Computed values

MACE-MPA-0 (machine-learned potential) run on AgIr₂La₂ (Cmmm, no. 65) finished: lowest optical phonon frequency at Γ (imaginary shown as negative) = 52.84 cm-1
MS-B86bl run on BCo₆Ta₂ (Fm3̄m, no. 225), spin-restricted finished: density of states within about 0.2 eV of the Fermi energy = 0.744 states/eV per atom, relative energy (reference: run with ferromagnetic initial moments) = 8.14 meV per Co atom